Calculated properties

crystal  space group  system  theory  remark  result
the reactant complex of the gas-phase reaction Hf(CH3)2Cp2 + Si(OH)3(Si(OH)3) → Hf(Si(OH)3)(CH3)2Cp + Si(OH)3(cyclo[CHCHCHCHCH])  -  singlet; second reactant: a molecular model of an oxygen vacancy, which is an Si-Si bond; surface modeled: silica  ωB97X-D3(BJ)  -  d(Si–C) for the bond formed by the reaction 4.08 Å; bond order (Mayer) of the Si–C bond formed on going from reactants to products 0.00
a-In–Ga–Zn–O with cation ratio In:Ga:Zn = 3:1:1  -  O atom (bonded to 3 In and 1 Zn; 2.37 Å from the defect) at an O vacancy with one H 3.4 Å away (charge -1; as H on metal; the missing O was bonded to 2 In, 1 Ga and 1 Zn; the metals nearest to the vacant site are In at 1.9 Å, In at 1.9 Å, In at 2.5 Å, Zn at 2.5 Å and Ga at 3.3 Å)  LAK on r2SCAN geometries  such values missed their lab check; a learned potential made the glass; metals trap two of the electrons, and in HSE06 such forms are almost never as stable as charge +1  ¹⁷O QCC (C_Q) 2.42 MHz
surface reaction SiHCl3* → SiCl3* + H* on silicon-terminated CoSi2(111) precovered with 0.7 iPr-dad/nm²  -  1.49 nm² cell, iPr-dad: 1,4-diisopropyl-1,4-diazabutadiene  optB88-vdW//rev-vdW-DF2  the same calculation in rev-vdW-DF2 missed its lab check on clean surfaces' barriers; DFT didn't follow the whole path  activation energy from the adsorbed reactant 0.58 eV; transition-state energy referenced to the vapour-phase reactant -0.06 eV
clean (111) surface of platinum  -  surface Pt atom (bonded to 9 Pt, and to C of the adsorbate; 0.2 Å above the adsorbate-free surface's top heavy atom) beside the adsorbed product of the step AlMe2(OiPr) → AlMe(OiPr)* + Me*, surface coverage 0.94 nm⁻²  r2SCAN on r2SCAN+rVV10 geometries  the program warned about the relaxation's electronic state; the product may have lower forms  Pt Bader charge (ground state) 0.07 e; atoms-in-molecules (AIM) charge on Pt with the core vacancy present and its charge counted 0.09 e
a-In–Ga–Zn–O with cation ratio In:Ga:Zn = 2:1:2  -  O atom (bonded to 2 In and 1 Zn; 3.11 Å from the defect) at an O vacancy (charge 0; the missing O was bonded to 2 In and 1 Zn; nearest metals In at 1.7 Å, In at 1.9 Å, Zn at 2.0 Å, Zn at 2.9 Å and Ga at 3.6 Å)  HSE06 on r2SCAN geometries  such values missed their lab check; a learned potential made the glass  ¹⁷O QCC (C_Q) 4.67 MHz
amorphous In-Ga oxide (In:Ga = 2:1)  -  O atom (bonded to 1 In and 2 Ga at 1.87 to 2.29 Å), defect-free, quenched sample 8  HSE06 on r2SCAN geometries  such values missed their lab check; a learned potential made the glass  ¹⁷O QCC (C_Q) 2.48 MHz
reactant complex of the gas-phase abstraction Rh(cod)Cp + Br → Rh(cyclo[CH2CH2CHCHCH2CHCHCH])Cp + HBr  -  doublet; cod: 1,5-cyclooctadiene  PBE0-D3(BJ)//ωB97X-D3(BJ)  not checked against measurements  enthalpy relative to the separated reactants at 298 K -107.5 kJ/mol
the gas-phase silylation VCl4 + SiH4 → V(SiH3)Cl3 + HCl  -  -  ωB97M-V//ωB97X-D3(BJ)  -  Eckart tunnelling factor κ at 100 °C for the highest TS 1.3; Eckart tunnelling factor κ at 200 °C for the highest TS 1.2; Eckart tunnelling factor κ at 300 °C for the highest TS 1.1; Eckart tunnelling factor κ at 400 °C for the highest TS 1.1
a single Sn adatom on TiN(111), with a full layer of O in the places of the next N  -  -  transition-state theory on rev-vdW-DF2 with r2SCAN+rVV10's prefactor  the same calculation in r2SCAN+rVV10 missed its lab check on barriers; an idealized termination  hopping rate per path in the easiest direction at 25 °C 5e+07 s⁻¹; hopping rate per path in the easiest direction at 100 °C 4.5e+08 s⁻¹; hopping rate per path in the easiest direction at 250 °C 5.4e+09 s⁻¹; hopping rate per path in the easiest direction at 400 °C 2.1e+10 s⁻¹
α-quartz SiO2  -  B-S pair (B_Si–S_O), charge state +2, total spin 1/2, approximate point group C1  DD-PBE0 on HSE06 geometries  -  N↑ − N↓ summed over all B atoms 0.00 electrons; N↑ − N↓ summed over all O atoms 0.26 electrons; N↑ − N↓ summed over all S atoms 0.75 electrons; N↑ − N↓ summed over all Si atoms 0.00 electrons
substitutional Ru at the Σ5(310)[001] symmetric tilt grain boundary in fcc Cu  -  coverage of 1 Ru per 0.20 nm² of grain boundary, strained in tension perpendicular to the boundary at 0 K without Poisson contraction, 40-site bicrystal supercell with a smallest lateral dimension of 3.6 Å and boundaries separated by 12 Å  r2SCAN  not checked against measurements; usually a few % past an instability  theoretical tensile strength from the maximum of the normal stress–strain curve 18.7 GPa
ferroelectric Pca2_1 Hf0.5Zr0.5O2(001) film sandwiched between Ti-terminated TiN(111) electrodes under short-circuit conditions  -  8 cation planes thick, ordered alloy, rock-salt TiN strained to fit the film, single domain, polarization counted from cubic fluorite, with Ga in place of all the outermost cations and 1/2 O removed for each outermost cation at its top interface, polarized away from the top interface  r2SCAN+rVV10  not checked against measurements; an interface reacted; the film became distorted at an interface  out-of-plane polarization at the film center normalized to the bulk value 66 %
GeSe (amorphous)  -  reaction Ge-Se + NH3 → Ge-NH2 + H-Se of one molecule with one Ge-Se bond, attack on Ge bonded to 2 Se and 2 Ge, at one 2.43 Å bond chosen for a low-energy TS, the leaving Se linking 2 Ge at 94°  PBE0-D3(BJ) on r2SCAN+rVV10 geometries  a learned potential made the glass  calculated band gap E_g at Γ of the pristine host (no molecule present) 1.99 eV; calculated E_g(Γ) of the cell in the reactant complex 1.97 eV; calculated product-state energy gap of the cell at the Gamma point 1.85 eV
clean c-TaN(100) with a distorted structure  -  C atom (bonded to 2 O and C, and to Ta of the surface) of intact adsorbed CF3COOH, surface coverage 0.65 nm⁻²  PBEsol ΔSCF on r2SCAN+rVV10 geometries  not checked against measurements; the thin slab distorts; the surface is metastable, as it has a lower form; the slab is probably too thin, so it may be 0.4 eV off  vacuum-referenced C 1s binding-energy shift (work function of the adsorbate-free surface added) vs. gas-phase CF3COOH (C bonded to 2 O and C) -5.86 eV
polar orthorhombic (Pca21) Hf0.5Zr0.5O2 with Y on 6.25% of the cation sites and W on 3.12% of the cation sites  -  stress-free, one quasi-random Zr15Hf14Y2WO64 cell, uniform polarization reversal with the polar and spacer layers swapping roles  r2SCAN+rVV10  -  volume per cation site at the transition state 33.96 Å3; calculated band gap (at the transition state) 3.2 eV
alpha-Al2O3  -  C-Ge pair (C_Al–Ge_Al), charge 0, atom: Ge with 6 O at 1.86 to 1.94 Å, part of the defect  r2SCAN  -  net Bader charge on Ge in the ground state 2.56 e
an extra Ni atom in amorphous MgSiO3  -  mean over cells' lowest sites  r2SCAN+rVV10 on r2SCAN geometries  not checked against measurements; a learned potential made the glass  trap level E_t − E_v (2+/+) 1.69 eV; trap level E_t − E_v (+/−) 3.27 eV
reaction Al(N(CH3)2)3* → Al(N(CH3)2)2* + N(CH3)2* on Al/Ni-terminated NiAl(110) precovered with 1.2 iPr-dad per nm²  -  1.64 nm² cell, iPr-dad: 1,4-diisopropyl-1,4-diazabutadiene  harmonic transition-state theory on optB88-vdW//rev-vdW-DF2  the same calculation in rev-vdW-DF2 missed its lab check on clean surfaces' barriers; any barrier to entering the layer is left out; may be too fast, as any rise to the separated fragments isn't counted  log10(reaction probability per collision from the gas) at 300 °C, site blocking by the layer ignored 0.0
reaction Rh(acac)(cod)* + O* → Rh(cyclo[CCH2CH2CHCHCH2CH2CH])(acac)* + OH* on Rh(100)  -  acac: acetylacetonate, cod: 1,5-cyclooctadiene  r2SCAN+rVV10//rev-vdW-DF2  this method puts whole depositions too far uphill  reaction energy E_rxn, non-interacting separate adsorbates -0.75 eV
W  Im-3m  step edge parallel to [-111] between (211) terraces, no reconstruction, monolayer-high, from the (523) vicinal surface with 11.2 Å wide terraces  r2SCAN+rVV10 on rescaled PBEsol geometries  rough, as it depends on the slab's thickness; such dipoles came out smaller than the few measured ones  step dipole moment per repeat unit (positive when it reduces the work function) -0.031 D
a-In–Ga–Zn–O with cation ratio In:Ga:Zn = 4:1:1  -  O atom (bonded to 4 In; 2.86 Å from the defect) at an O vacancy with one H 4.0 Å away (charge -1; as H on metal; the missing O was bonded to 4 In; the metals nearest to the vacant site are In at 1.7 Å, In at 1.9 Å, In at 2.0 Å, Zn at 3.7 Å and Ga at 3.8 Å)  r2SCAN  such values missed their lab check; a learned potential made the glass; metals trap two of the electrons, and in HSE06 such forms are almost never as stable as charge +1; the sign means little, as η is near 1  ¹⁷O QCC (C_Q) -2.69 MHz; quadrupolar asymmetry 0.95
the gas-phase dissociation PCl2(hmds)⁺ → PCl2⁺ + hmds  -  hmds: bis(trimethylsilyl)amido  ωB97M-V//ωB97X-D3(BJ)  not checked against measurements  dissociation energy at 0 K 4.01 eV
a-In–Ga–Zn–O with cation ratio In:Ga:Zn = 2:3:1  -  O atom (bonded to 1 In, 2 Ga and 1 Zn; 3.53 Å from the defect) at interstitial H (charge -1; as a hydroxyl; nearest metals Ga at 2.5 Å, In at 2.7 Å, In at 2.8 Å, In at 3.0 Å and Ga at 3.0 Å)  r2SCAN  not checked against measurements; a learned potential made the glass; it may ionize in a larger cell; metals trap two of the electrons, and in HSE06 such forms are almost never as stable as charge +1; without the cell's charged background, about 0.2 eV higher per unit of positive charge; with the core hole its sign may differ  ΔE_B(O 1s, initial state) with respect to the pristine-film O average -0.36 eV; O 1s binding energy shift in the initial-state approximation, relative to the same atom without the defect 0.26 eV
Ta2N  P-3m1  free-standing 1.24 nm thick (10-10) film, 14 atomic layers, both faces Ta-terminated and cut 0.89 Å above the next Ta layer  PBEsol on rescaled r2SCAN geometries  not checked against measurements  energy per atom relative to the bulk crystal at 0 K (excess atoms referenced to Ta metal) 0.387 eV per atom; nominal-area surface energy γ (0 K, excess atoms at the chemical potential of bulk Ta metal) 2.91 J m⁻²
low-density amorphous structure of InGaZnO4 at 5.24 grams per cubic centimetre  -  Ga atom (neighbours O at 1.84, 1.86 and 1.89 Å; H at 1.53 Å; nearest metal Zn at 2.85 Å; 1.53 Å from the defect) at an O vacancy with one H 3.9 Å away (charge -1; as H on metal; the missing O was bonded to 2 In and 1 Ga; the metals nearest to the vacant site are In at 1.6 Å, In at 2.0 Å, In at 2.9 Å, In at 3.5 Å and Ga at 3.5 Å)  LAK ΔSCF on r2SCAN geometries  not checked against measurements; a learned potential made the glass; metals trap two of the electrons, and in HSE06 such forms are almost never as stable as charge +1; without the cell's charged background, about 0.2 eV higher per unit of positive charge  Ga 2p core-level binding energy shift relative to the Ga average in the defect-free film 0.34 eV
ordered Hf0.5Zr0.5O2  Pc  W-vacancy pair (W_Hf–V_O), polar orthorhombic phase, Hf and Zr in alternate (001) planes, charge -1, spin 1/2, on the O site with 1 Hf and 2 Zr at a mean 2.11 Å, about C1 symmetry, nucleus: Zr with 6 O at 2.15 to 2.40 Å and 1 W at 2.81 Å, 2.81 Å from the atom with the most spin  r2SCAN on HSE06 geometries  not checked against measurements; this charge is never the stable one; the ground state is unsure  e²qQ/h (⁹¹Zr) -49.1 MHz
AlF3  -  primary Al recoil, α-AlF3 structure, struck atom bonded to 6 F, 176-atom cell, T = 0 K, recoil along [-0.73 1 -0.27 0.68] (four-index hexagonal axes), 43° off the nearest bond vector, passing 0.8 Å from the F atom 3.6 Å ahead, one 29.7 eV recoil run  r2SCAN molecular dynamics  -  ΔE_pot at 3.86 fs (relative to the pristine crystal) 3.98 eV; ΔE_pot at 5.43 fs (relative to the pristine crystal) 7.03 eV; ΔE_pot at 7.07 fs (relative to the pristine crystal) 9.19 eV; ΔE_pot at 10.74 fs (relative to the pristine crystal) 9.41 eV; ΔE_pot at 16.18 fs (relative to the pristine crystal) 12.09 eV; ΔE_pot at 23.73 fs (relative to the pristine crystal) 17.02 eV
a-In–Ga–Zn–O with cation ratio In:Ga:Zn = 1:2:1  -  O atom (neighbours Ga at 1.83 Å (which has 4 O), Zn at 1.97 Å (5 O), In at 2.05 Å (5 O); 3.6 Å from the defect) at an O vacancy (charge 0; the missing O was bonded to 2 Ga and 2 Zn; nearest metals Ga at 1.3 Å, Zn at 1.8 Å, Zn at 2.0 Å, Ga at 2.4 Å and Ga at 3.2 Å)  r2SCAN  such values missed their lab check; a learned potential made the glass; includes a lasting rearrangement of the glass  ¹⁷O QCC (C_Q) 4.15 MHz; quadrupolar asymmetry 0.45
bare Ge(100), with buckled dimers (p(2×2))  -  band of the Ge-N stretch of N bonded to two C and Ge (one mode per cell) at the reacting site after the step Hf(NMe2)4 → Hf(NMe2)3* + NMe2*, 1.3 nm² cell  PBEsol  not checked against measurements; another conformer than in r2SCAN+rVV10; the product may have lower forms  IR intensity per cell with the field normal to the surface 0.1 km/mol
beta-Ga2O3  C2/m  Se-for-O substitution (Se_O), oxygen site having 3 gallium neighbours, mean distance 1.91 Å, excess of spin-up over spin-down worth 1 μB at charge +1 and 0 μB at charge 0  HSE06  one charge is never the lowest (negative U); the host also self-traps holes; from an extrapolated curve; such barriers missed their lab check, and real ones can be far lower  classical thermal barrier for hole capture from the 1D configuration-coordinate model, starting charge state 0 0.09 eV
amorphous indium gallium oxide with an atomic In:Ga ratio of 1:5  -  O atom (bonded to 2 In and 1 Ga; 3.44 Å from the defect) at interstitial H (charge +1; as a hydroxyl; nearest metals Ga at 2.5 Å, Ga at 2.6 Å, In at 2.8 Å, Ga at 2.8 Å and In at 2.9 Å)  LAK on r2SCAN geometries  such values missed their lab check; a learned potential made the glass  ¹⁷O QCC (C_Q) 5.22 MHz
interstitial hydrogen in amorphous indium tungsten oxide (In:W = 14:1)  -  Fermi energy at E_C, chemical potential set by ½H2  HISS  a learned potential made the glass; not checked against measurements; single trapped electrons weren't searched, and may be lower in hybrids  standard deviation of the defect formation energy across sites (q = +1) 0.31 eV; site-to-site standard deviation of the defect formation energy (q = -1, hydride only for q = -1) 0.22 eV